According to r2SCAN, a technetium dopant on an aluminum site in α-Al2O3 (lowest-energy configuration for each charge state) (remark: the supercell may bias an open shell's anisotropy; not checked against measurements) has a slope of the formation energy with tensile biaxial strain in the (001) plane (charge +1, Fermi level at the valence band top) of -105 meV/% and a slope of the formation energy with tensile strain under uniaxial stress along [100] (charge +1, Fermi level at the valence band top) of -37 meV/%.

According to DD-r2SCAN, a hafnium dopant on an aluminum site paired with a calcium dopant on a lanthanum site in rhombohedral perovskite LaAlO3 (lowest-energy configuration for each charge state) (remark: rough, as the host's stress is far from linear; the supercell may bias an open shell's anisotropy; not checked against measurements) has a slope of the formation energy with tensile biaxial strain in the (001) plane (charge +1, Fermi level at the valence band top) of -310 meV/%, a slope of the formation energy with tensile strain under uniaxial stress along [100] (charge +1, Fermi level at the valence band top, minimum over orientations) of -101 meV/% and a slope of the formation energy with tensile strain under uniaxial stress along [100] (charge +1, Fermi level at the valence band top, maximum over orientations) of -49 meV/%.

At the r2SCAN level, Ca on Hf's site next to Ta on Hf's site in monoclinic HfO2 (P21/c) (in its lowest form at each charge) (remark: the supercell may bias an open shell's anisotropy; not checked against measurements) shows a slope of the formation energy with tensile biaxial strain in the (001) plane (charge -2, Fermi level at the valence band top) of -168 meV/% and a slope of the formation energy with tensile strain under uniaxial stress along [100] (charge -2, Fermi level at the valence band top) of -126 meV/%.

According to r2SCAN, the copper interstitial paired with a germanium dopant on a silicon site in alpha-quartz SiO2 (P3_221) (lowest-energy configuration for each charge state) (remark: the supercell may bias an open shell's anisotropy; not checked against measurements) has a slope of the formation energy with tensile biaxial strain in the (001) plane (charge +2, Fermi level at the valence band top) of -36 meV/%, a slope of the formation energy with tensile strain under uniaxial stress along [100] (charge +2, Fermi level at the valence band top, minimum over orientations) of -47 meV/% and a slope of the formation energy with tensile strain under uniaxial stress along [100] (charge +2, Fermi level at the valence band top, maximum over orientations) of 15 meV/%.

At the HSE06 level, Al on Si's site next to B on Si's site in HfSiO4 (I41/amd) (in its lowest form at each charge) (remark: the supercell may bias an open shell's anisotropy; not checked against measurements) shows a slope of the formation energy with tensile biaxial strain in the (001) plane (charge -1, Fermi level at the valence band top) of 15 meV/%, a slope of the formation energy with tensile strain under uniaxial stress along [100] (charge -1, Fermi level at the valence band top, minimum over orientations) of -24 meV/% and a slope of the formation energy with tensile strain under uniaxial stress along [100] (charge -1, Fermi level at the valence band top, maximum over orientations) of 38 meV/%.

At the HSE06 level, a gallium dopant on a germanium site paired with a gallium dopant on a germanium site in rutile GeO2 (P4_2/mnm) (lowest-energy configuration for each charge state) (remark: the supercell may bias an open shell's anisotropy; not checked against measurements) shows a slope of the formation energy with tensile biaxial strain in the (001) plane (charge -1, Fermi level at the valence band top) of -110 meV/% and a slope of the formation energy with tensile strain under uniaxial stress along [100] (charge -1, Fermi level at the valence band top) of -30 meV/%.

At the DD-r2SCAN level, a zinc dopant on a gallium site paired with a fluorine dopant on an oxygen site in monoclinic Ga2O3 (lowest-energy configuration for each charge state) (remark: the supercell may bias an open shell's anisotropy; not checked against measurements) shows a slope of the formation energy with tensile biaxial strain in the (001) plane (charge +1, Fermi level at the valence band top) of -101 meV/% and a slope of the formation energy with tensile strain under uniaxial stress along [100] (charge +1, Fermi level at the valence band top) of -35 meV/%.